First-principles data

Crystal & Space group & System & Method & Remark & Result & expt. \\
\hline
SnO2 (tin(IV) oxide) & P3121, No. 152 & - & DFT-PBE & - & enthalpy of formation -1.25 eV/atom & SnO2 (tetragonal, P42/mnm): formation enthalpy -581 kJ/mol (293 K) \\
GeSi13 & R3m, No. 160 & +1% isotropic strain within the (0001) plane & GFN1-xTB (tight binding) & - & electron band mass 0.35 m₀ & - \\
Mg6GaSb & P-6m2, No. 187 & - & PET-OMAD-S (machine-learned potential) & - & enthalpy of formation -0.12 eV/atom & - \\
ordered Hf0.5Zr0.5O2 & P-4m2, No. 115 & +1.6% equibiaxial strain in (001), other strain components zero & DFT-PBE & doubtful & harmonic average of the effective mass of holes over crystal directions 1.473 m₀ & - \\